When nickel monophosphide (NiP) (space group Cmcm, No. 63) is calculated with DFT-PBEsol (remark: without LO-TO splitting), the highest optical phonon frequency at Γ is 310 cm-1.